[r2SCAN] FeAl2 [Fd-3m], neutral Al-on-Fe antisite, 24-atom cell, Al-rich: formation energy = 0.2 eV
[SevenNet-l3i5 (machine-learned potential)] NiCo₂FeB₄ [Pm, #6], Cr at the Fe position, 1/4 substitution: substitutional energy = 0.0 eV